Calculated properties

formula	space group	functional	result
AuCeFrTe3	Cmcm, orthorhombic	r²SCAN+rVV10	average net Bader charge per Fr atom 0.78 e; average net Bader charge per Ce atom 1.68 e; average net Bader charge per Au atom -0.39 e; average net Bader charge per Te atom -0.69 e
Au2RhMg4	R-3m, rhombohedral	r²SCAN	average net Bader charge per Mg atom 1.57 e; average net Bader charge per Rh atom -1.55 e; average net Bader charge per Au atom -2.36 e
rubidium nickel tribromide	P6_3/mmc, hexagonal	r²SCAN+U+rVV10	average net Bader charge per Rb atom 0.87 e; average net Bader charge per Ni atom 1.02 e; average net Bader charge per Br atom -0.63 e
Sc5PdPt2	Pbam	r²SCAN	average net Bader charge per Sc atom 1.51 e; average net Bader charge per Pd atom -2.44 e; average net Bader charge per Pt atom -2.56 e
CrPd4Cu3	P4/mmm	r²SCAN	average net Bader charge per Cr atom 1.00 e; average net Bader charge per Pd atom -0.40 e; average net Bader charge per Cu atom 0.20 e
Al6Ru5Mn	Immm, orthorhombic	r²SCAN	average net Bader charge per Mn atom 0.18 e; average net Bader charge per Ru atom -2.39 e; average net Bader charge per Al atom 1.96 e
BiMg2S	R-3m, rhombohedral	r²SCAN	average net Bader charge per Mg atom 1.63 e; average net Bader charge per Bi atom -1.47 e; average net Bader charge per S atom -1.79 e
Ga4CdP4S	R3m, rhombohedral	r²SCAN	average net Bader charge per Cd atom 0.81 e; average net Bader charge per Ga atom 0.94 e; average net Bader charge per P atom -0.90 e; average net Bader charge per S atom -0.95 e